compound, case, theory, remark, result
Si₄O₅N₂ in the amorphous state, "one H2O molecule, at one cell's bottleneck, in a ring of 7 Si, 3 N and 4 O atoms, centred 2.07 Å from the nearest atom of the undisturbed glass, closest contact H to O 1.73 Å", r2SCAN+rVV10, "not checked against measurements; a learned potential made the glass; for the intact gas, which may also react with the glass; a lower path may be missing", "activation energy for permeation, from the gas phase to the top of the easiest path through the glass 0.93 eV; migration energy Em (deepest site to the peak of the lowest-barrier path across the glass) 1.63 eV; zero-point energy (ZPE) correction to the energy barrier for permeation 0.13 eV"
amorphous La2Si2O7, "one N2 molecule, at one cell's bottleneck, in a ring of 2 La, 3 Si and 5 O atoms, centred 0.7 Å from the nearest atom of the undisturbed glass, closest contact N to O 2.47 Å", PBE0-D3(BJ) on r2SCAN+rVV10 geometries, not checked against measurements; a learned potential made the glass; bonds of the glass change, "activation energy for permeation, from the gas phase to the top of the easiest path through the glass 2.43 eV"
Y₂Si₂O₇ in the amorphous state, "one He atom, at one cell's bottleneck, in a ring of 3 Y, 1 Si and 4 O atoms, centred 1.77 Å from the nearest atom of the undisturbed glass, closest contact He to O 2.12 Å", r2SCAN+rVV10, not checked against measurements; a learned potential made the glass; bonds of the glass change, "activation energy for permeation, from the gas phase to the top of the easiest path through the glass 0.96 eV; migration energy Em (deepest site to the peak of the lowest-barrier path across the glass) 0.92 eV; zero-point energy (ZPE) correction to the energy barrier for permeation 0.07 eV"
LaAlO₃ in the amorphous state, "one H2 molecule, at one cell's bottleneck, in a ring of 2 Al, 2 La and 4 O atoms, centred 1.79 Å from the nearest atom of the undisturbed glass, closest contact H to O 1.81 Å", rev-vdW-DF2 on r2SCAN+rVV10 geometries, "not checked against measurements; a learned potential made the glass; for the intact gas, which may also react with the glass", "activation energy for permeation, from the gas phase to the top of the easiest path through the glass 1.25 eV; migration energy Em (deepest site to the peak of the lowest-barrier path across the glass) 1.26 eV"
amorphous CaMgSi2O6, "one Ar atom, at one cell's bottleneck, in a ring of 2 Mg, 4 Si and 6 O atoms, centred 1.27 Å from the nearest atom of the undisturbed glass, closest contact Ar to O 2.69 Å", PBE0-D3(BJ) on r2SCAN+rVV10 geometries, "not checked against measurements; a learned potential made the glass; bonds of the glass change; the top is approximate, as no saddle converged", "activation energy for permeation, from the gas phase to the top of the easiest path through the glass 2.25 eV; migration energy Em (deepest site to the peak of the lowest-barrier path across the glass) 1.92 eV"
amorphous SiOₓ with x = 1.5 (modelled as Si44O66), "one NH3 molecule, at one cell's bottleneck, in a ring of 9 Si and 6 O atoms, centred 1.85 Å from the nearest atom of the undisturbed glass, closest contact H to O 1.90 Å", PBE0-D3(BJ) on r2SCAN+rVV10 geometries, "not checked against measurements; the glass is a bond-switching model; for the intact gas, which may also react with the glass", "activation energy for permeation, from the gas phase to the top of the easiest path through the glass 0.85 eV; migration energy Em (deepest site to the peak of the lowest-barrier path across the glass) 1.48 eV"
HfAl₂O₅ in the amorphous state, "one H2 molecule, at one cell's bottleneck, in a ring of 4 Al, 2 Hf and 6 O atoms, centred 1.5 Å from the nearest atom of the undisturbed glass, closest contact H to O 2.08 Å", r2SCAN+rVV10, "not checked against measurements; a learned potential made the glass; for the intact gas, which may also react with the glass", "activation energy for permeation, from the gas phase to the top of the easiest path through the glass 1.40 eV; migration energy Em (deepest site to the peak of the lowest-barrier path across the glass) 0.86 eV; zero-point energy (ZPE) correction to the energy barrier for permeation 0.16 eV"
amorphous In2O3, "one H2 molecule, at one cell's bottleneck, in a ring of 3 In and 3 O atoms, centred 1.81 Å from the nearest atom of the undisturbed glass, closest contact H to O 1.71 Å", PBE0-D3(BJ) on r2SCAN+rVV10 geometries, "not checked against measurements; a learned potential made the glass; for the intact gas, which may also react with the glass; the barrier is only a lower bound for its path", "activation energy for permeation, from the gas phase to the top of the easiest path through the glass 2.32 eV; migration energy Em (deepest site to the peak of the lowest-barrier path across the glass) 1.79 eV"
GeSe₂ in the amorphous state, "one Xe atom, at the bottleneck of one simulation cell, centered 2.23 Å from the nearest atom of the unperturbed glass, shortest guest–host contact Xe···Se 3.33 Å", PBE0-D3(BJ) on r2SCAN+rVV10 geometries, "not checked against measurements; a learned potential made the glass; what the saddle joins is unconfirmed; counted from a lower form of the glass; the top is approximate, as no saddle converged", "activation energy for permeation, from the gas phase to the top of the easiest path through the glass 1.43 eV; migration energy Em (deepest site to the peak of the lowest-barrier path across the glass) 1.71 eV"
ZrSiO₄ in the amorphous state, "one H2 molecule, at one cell's bottleneck, in a ring of 3 Zr, 2 Si and 5 O atoms, centred 1.6 Å from the nearest atom of the undisturbed glass, closest contact H to O 1.98 Å", r2SCAN on r2SCAN+rVV10 geometries, not checked against measurements; a learned potential made the glass; bonds of the glass change, "activation energy for permeation, from the gas phase to the top of the easiest path through the glass 1.07 eV; migration energy Em (deepest site to the peak of the lowest-barrier path across the glass) 1.09 eV"
low-density amorphous form of SiO₂, one NO molecule, PBE0-D3(BJ) on r2SCAN+rVV10 geometries, "not checked against measurements; the glass is a bond-switching model; the search can miss sites where the gas takes an electron or reacts; in some cells what the saddle joins is unconfirmed, or the top is approximate, as no saddle converged", "median permeation activation energy EP (5 cells, maximum along the most favorable pathway through the glass, measured from the free gas) -0.15 eV; energy barrier for diffusion along the easiest path through the glass (highest point minus lowest-energy site, median of 5 supercells) 0.12 eV"
Y₂O₃ in the amorphous state, "one H2 molecule, at one cell's bottleneck, in a ring of 5 Y and 5 O atoms, centred 1.3 Å from the nearest atom of the undisturbed glass, closest contact H to O 1.81 Å", r2SCAN+rVV10, "not checked against measurements; a learned potential made the glass; bonds of the glass change; for the intact gas, which may also react with the glass", "activation energy for permeation, from the gas phase to the top of the easiest path through the glass 1.56 eV; migration energy Em (deepest site to the peak of the lowest-barrier path across the glass) 1.62 eV; zero-point energy (ZPE) correction to the energy barrier for permeation 0.17 eV"